EAM (force field) predicts that rhombohedral Ti₂W₃ (R3̄m) (remark: without LO-TO splitting) has a top zone-centre optical mode of 295 cm⁻¹.

HSE06 predicts that tetragonal CuGe₂NiY (I4̄m2) (remark: doubtful: it includes the strain energy of another functional's geometry) has a heat of formation of -0.66 eV/atom.

TM gives cubic Al₂Lu₆O (Fm3̄m) a mean atomic volume of 21.7 Å³/atom.

r2SCAN gives rhombohedral IrNTi₂ (R3̄m) (remark: doubtful) a ħω_p,c of 3.158 eV.